r2SCAN meta-GGA run on YSc2S [R3m] finished: permittivity at 633 nm (ε1) = -3.5, permittivity at 633 nm (ε2) = 16